Crystal	System	Theory	Remark	Calculated mean energy of the minority-spin impurity band in the gap (above the valence band edge) [eV]	Calculated bottom of the minority-spin impurity band in the gap (above the valence band edge) [eV]	Calculated top of the minority-spin impurity band in the gap (above the valence band edge) [eV]	Filling of the minority-spin impurity band in the gap [%]	Share on C of the minority-spin impurity band in the gap [%]	Share on C's neighbors of the minority-spin impurity band in the gap [%]
AlAs (F-43m) with C on 6.25% of the Al sites (1.4×10²¹ cm⁻³)	periodic array of neutral dopants, at the undoped r2SCAN lattice, no spin-orbit coupling	r²SCAN	not checked against measurements	1.40	1.07	1.52	15	23	40